Calculations on holes in monoclinic LiVO3 (space group C2/c) with HSE06 + SOC (remark: The holes are so heavy that they may hop rather than move in bands, which the calculation assumes) yield a highest power factor over relaxation time (300 K) of 16 ×10¹⁰ W/(m K² s), a highest power factor over relaxation time (600 K) of 21 ×10¹⁰ W/(m K² s) and a highest power factor over relaxation time (900 K) of 21 ×10¹⁰ W/(m K² s).
Calculations on electrons as charge carriers in SrV2F12 (space group P-4m2) with r2SCAN + SOC (remark: The electrons are so heavy that they may hop rather than move in bands, which the calculation assumes) yield a highest power factor over relaxation time (300 K) of 8.5 ×10¹⁰ W/(m K² s), a highest power factor over relaxation time (600 K) of 10 ×10¹⁰ W/(m K² s) and a highest power factor over relaxation time (900 K) of 8.4 ×10¹⁰ W/(m K² s).
Calculations on electrons as charge carriers in BaGa2GeSe6 (space group P1) with HSE06 + SOC yield a highest power factor over relaxation time (300 K) of 15 ×10¹⁰ W/(m K² s), a highest power factor over relaxation time (600 K) of 30 ×10¹⁰ W/(m K² s) and a highest power factor over relaxation time (900 K) of 35 ×10¹⁰ W/(m K² s).
Calculations on free holes in BiInS3 (space group P21/m) with r2SCAN + SOC (remark: The undoped crystal's own electrons and holes change the coefficient by 10 μV/K or more up to 10¹⁸ per cm³ at 900 K, and the second set's often at heavier doping and lower temperature too. Those values hang on the gap, and on giving electrons and holes the same relaxation time. r2SCAN usually makes a gap too narrow. HSE06 gives these bands a gap of 1.39 eV) yield a highest power factor over relaxation time (300 K) of 23 ×10¹⁰ W/(m K² s), a highest power factor over relaxation time (600 K) of 43 ×10¹⁰ W/(m K² s) and a highest power factor over relaxation time (900 K) of 58 ×10¹⁰ W/(m K² s).
Calculations on free holes in 1T-ZrS2 with r2SCAN + SOC (remark: The undoped crystal's own electrons and holes change the coefficient by 10 μV/K or more up to 10¹⁸ per cm³ at 900 K, and the second set's often at heavier doping and lower temperature too. Those values hang on the gap, and on giving electrons and holes the same relaxation time. r2SCAN usually makes a gap too narrow. HSE06 gives these bands a gap of 1.66 eV) yield a highest power factor over relaxation time (300 K) of 12 ×10¹⁰ W/(m K² s), a highest power factor over relaxation time (600 K) of 26 ×10¹⁰ W/(m K² s) and a highest power factor over relaxation time (900 K) of 53 ×10¹⁰ W/(m K² s).
Calculations on holes in Zn2SnSiN4 (space group Pmn21) with r2SCAN + SOC yield a highest power factor over relaxation time (300 K) of 14 ×10¹⁰ W/(m K² s), a highest power factor over relaxation time (600 K) of 33 ×10¹⁰ W/(m K² s) and a highest power factor over relaxation time (900 K) of 48 ×10¹⁰ W/(m K² s).
With HSE06 + SOC, we obtain for electrons as charge carriers in MoTe4Br (space group P-1) a highest power factor over relaxation time (300 K) of 15 ×10¹⁰ W/(m K² s), a highest power factor over relaxation time (600 K) of 34 ×10¹⁰ W/(m K² s) and a highest power factor over relaxation time (900 K) of 43 ×10¹⁰ W/(m K² s).
Calculations on electrons as charge carriers in CdSe (space group R3m) with HSE06 + SOC yield a highest power factor over relaxation time (300 K) of 1.3 ×10¹⁰ W/(m K² s), a highest power factor over relaxation time (600 K) of 3.7 ×10¹⁰ W/(m K² s) and a highest power factor over relaxation time (900 K) of 6.6 ×10¹⁰ W/(m K² s).
Calculations on electrons as charge carriers in Cu2ZrSeS2 (space group C2/m) with HSE06 + SOC yield a highest power factor over relaxation time (with a coefficient of at least 100 microvolt per K, 300 K) of 5.5 ×10¹⁰ W/(m K² s).
Calculations on electrons in CaSc2TiO6 (space group R3) with HSE06 + SOC (remark: The electrons are so heavy that they may hop rather than move in bands, which the calculation assumes) yield a highest power factor over relaxation time (300 K) of 18 ×10¹⁰ W/(m K² s), a highest power factor over relaxation time (600 K) of 20 ×10¹⁰ W/(m K² s) and a highest power factor over relaxation time (900 K) of 18 ×10¹⁰ W/(m K² s).
With r2SCAN + SOC, we obtain for holes in SrLaAgTe2S (space group Cmcm) a highest power factor over relaxation time (300 K) of 6.2 ×10¹⁰ W/(m K² s), a highest power factor over relaxation time (600 K) of 16 ×10¹⁰ W/(m K² s) and a highest power factor over relaxation time (900 K) of 28 ×10¹⁰ W/(m K² s).
With r2SCAN + SOC, we obtain for electrons as charge carriers in LaAg(CO3)2 (space group C2/c) a highest power factor over relaxation time (300 K) of 3.8 ×10¹⁰ W/(m K² s), a highest power factor over relaxation time (600 K) of 10 ×10¹⁰ W/(m K² s) and a highest power factor over relaxation time (900 K) of 16 ×10¹⁰ W/(m K² s).
Calculations on free holes in Ca2PtO4 (space group Cmmm) with r2SCAN + SOC yield a highest power factor over relaxation time (300 K) of 11 ×10¹⁰ W/(m K² s), a highest power factor over relaxation time (600 K) of 25 ×10¹⁰ W/(m K² s) and a highest power factor over relaxation time (900 K) of 33 ×10¹⁰ W/(m K² s).
Calculations on free holes in foordite SnNb2O6 with r2SCAN + SOC yield a highest power factor over relaxation time (300 K) of 7.2 ×10¹⁰ W/(m K² s), a highest power factor over relaxation time (600 K) of 15 ×10¹⁰ W/(m K² s) and a highest power factor over relaxation time (900 K) of 20 ×10¹⁰ W/(m K² s).
Calculations on free holes in Cu4TiS4 (space group I-42m) with r2SCAN + SOC yield a highest power factor over relaxation time (300 K) of 20 ×10¹⁰ W/(m K² s), a highest power factor over relaxation time (600 K) of 38 ×10¹⁰ W/(m K² s) and a highest power factor over relaxation time (900 K) of 43 ×10¹⁰ W/(m K² s).
With r2SCAN + SOC, we obtain for electrons as charge carriers in vacancy-ordered double perovskite Cs2SnCl6 a highest power factor over relaxation time (300 K) of 3.0 ×10¹⁰ W/(m K² s), a highest power factor over relaxation time (600 K) of 8.0 ×10¹⁰ W/(m K² s) and a highest power factor over relaxation time (900 K) of 13 ×10¹⁰ W/(m K² s).
Calculations on free holes in CuGaTe2 (space group R3m) with r2SCAN + SOC (remark: The undoped crystal's own electrons and holes change the coefficient by 10 μV/K or more up to 10²⁰ per cm³ at 300 K, up to 10²¹ at 600 K and up to 10²¹ at 900 K, and the second set's often at heavier doping and lower temperature too. Those values, of which some even have their sign reversed, hang on the overlap, and on giving electrons and holes the same relaxation time. r2SCAN can close a real gap. HSE06 gives these bands no gap) yield a highest power factor over relaxation time (300 K) of 2.2 ×10¹⁰ W/(m K² s), a highest power factor over relaxation time (600 K) of 6.1 ×10¹⁰ W/(m K² s) and a highest power factor over relaxation time (900 K) of 7.6 ×10¹⁰ W/(m K² s).
Calculations on electrons as charge carriers in Au3SnP7 (space group P21/m) with HSE06 + SOC yield a highest power factor over relaxation time (with a coefficient of at least 100 microvolt per K, 600 K) of 13 ×10¹⁰ W/(m K² s) and a highest power factor over relaxation time (with a coefficient of at least 100 microvolt per K, 900 K) of 27 ×10¹⁰ W/(m K² s).
Calculations on free holes in rhombohedral pyrochlore La3Zn2Sb3O14 with r2SCAN + SOC yield a highest power factor over relaxation time (300 K) of 14 ×10¹⁰ W/(m K² s), a highest power factor over relaxation time (600 K) of 24 ×10¹⁰ W/(m K² s) and a highest power factor over relaxation time (900 K) of 26 ×10¹⁰ W/(m K² s).
With r2SCAN + SOC, we obtain for free holes in GeNb3S6 (space group P63/mcm) (remark: The undoped crystal's own electrons and holes change the coefficient by 10 μV/K or more up to 10²¹ per cm³ at 300 K, up to 10²¹ at 600 K and up to 10²¹ at 900 K, and the second set's often at heavier doping and lower temperature too. Those values hang on the overlap, and on giving electrons and holes the same relaxation time. r2SCAN can close a real gap. HSE06 gives these bands no gap) a highest power factor over relaxation time (300 K) of 1.9 ×10¹⁰ W/(m K² s), a highest power factor over relaxation time (600 K) of 7.4 ×10¹⁰ W/(m K² s) and a highest power factor over relaxation time (900 K) of 15 ×10¹⁰ W/(m K² s).
With r2SCAN + SOC, we obtain for free holes in Zn3Al2Te6 (space group R3) a highest power factor over relaxation time (300 K) of 6.8 ×10¹⁰ W/(m K² s), a highest power factor over relaxation time (600 K) of 17 ×10¹⁰ W/(m K² s) and a highest power factor over relaxation time (900 K) of 28 ×10¹⁰ W/(m K² s).
With r2SCAN + SOC, we obtain for electrons as charge carriers in In(TeO3)Cl (space group P21/c) a highest power factor over relaxation time (with a coefficient of at least 100 microvolt per K, 300 K) of 13 ×10¹⁰ W/(m K² s).
With HSE06 + SOC, we obtain for electrons in Pd3PtS4 (space group P42/m) a highest power factor over relaxation time (300 K) of 8.9 ×10¹⁰ W/(m K² s), a highest power factor over relaxation time (600 K) of 25 ×10¹⁰ W/(m K² s) and a highest power factor over relaxation time (900 K) of 41 ×10¹⁰ W/(m K² s).
With r2SCAN + SOC, we obtain for holes in Ru2VGa (space group Fm-3m) (remark: The undoped crystal's own electrons and holes change the coefficient by 10 μV/K or more up to 10²¹ per cm³ at 300 K, up to 10²¹ at 600 K and up to 10²¹ at 900 K, and the second set's often at heavier doping and lower temperature too. Those values hang on the overlap, and on giving electrons and holes the same relaxation time. HSE06 gives these bands no gap) a highest power factor over relaxation time (300 K) of 0.22 ×10¹⁰ W/(m K² s), a highest power factor over relaxation time (600 K) of 1.0 ×10¹⁰ W/(m K² s) and a highest power factor over relaxation time (900 K) of 2.9 ×10¹⁰ W/(m K² s).
With HSE06 + SOC, we obtain for holes in Ca3Ga2N4 (space group C2/c) a highest power factor over relaxation time (300 K) of 4.4 ×10¹⁰ W/(m K² s), a highest power factor over relaxation time (600 K) of 16 ×10¹⁰ W/(m K² s) and a highest power factor over relaxation time (900 K) of 30 ×10¹⁰ W/(m K² s).
With HSE06 + SOC, we obtain for electrons in LiYbAlF6 (space group P-31c) a highest power factor over relaxation time (with a coefficient of at least 100 microvolt per K, 600 K) of 9.1 ×10¹⁰ W/(m K² s).
With r2SCAN + SOC, we obtain for electrons as charge carriers in NASICON-type NaSn2(PO4)3 (space group R-3) a highest power factor over relaxation time (300 K) of 3.0 ×10¹⁰ W/(m K² s), a highest power factor over relaxation time (600 K) of 8.1 ×10¹⁰ W/(m K² s) and a highest power factor over relaxation time (900 K) of 15 ×10¹⁰ W/(m K² s).
Calculations on electrons in YSi3N5 (space group P212121) with HSE06 + SOC yield a highest power factor over relaxation time (300 K) of 16 ×10¹⁰ W/(m K² s), a highest power factor over relaxation time (600 K) of 18 ×10¹⁰ W/(m K² s) and a highest power factor over relaxation time (900 K) of 19 ×10¹⁰ W/(m K² s).
Calculations on free holes in KMgBi (space group P4/nmm) with HSE06 + SOC yield a highest power factor over relaxation time (300 K) of 5.9 ×10¹⁰ W/(m K² s), a highest power factor over relaxation time (600 K) of 11 ×10¹⁰ W/(m K² s) and a highest power factor over relaxation time (900 K) of 19 ×10¹⁰ W/(m K² s).
Calculations on free holes in Sr3PN (space group Pm-3m) with r2SCAN + SOC (remark: The undoped crystal's own electrons and holes change the coefficient by 10 μV/K or more up to 10¹⁸ per cm³ at 900 K, and the second set's often at heavier doping and lower temperature too. Those values hang on the gap, and on giving electrons and holes the same relaxation time. r2SCAN usually makes a gap too narrow. HSE06 gives these bands a gap of 1.29 eV) yield a highest power factor over relaxation time (with a coefficient of at least 100 microvolt per K, 600 K) of 25 ×10¹⁰ W/(m K² s).
Calculations on free holes in soddyite (U2SiO8·2H2O) with r2SCAN + SOC yield a highest power factor over relaxation time (300 K) of 4.8 ×10¹⁰ W/(m K² s), a highest power factor over relaxation time (600 K) of 8.2 ×10¹⁰ W/(m K² s) and a highest power factor over relaxation time (900 K) of 8.8 ×10¹⁰ W/(m K² s).
Calculations on electrons as charge carriers in Sc2O2Te (space group I4/mmm) with HSE06 + SOC yield a highest power factor over relaxation time (300 K) of 10 ×10¹⁰ W/(m K² s), a highest power factor over relaxation time (600 K) of 20 ×10¹⁰ W/(m K² s) and a highest power factor over relaxation time (900 K) of 30 ×10¹⁰ W/(m K² s).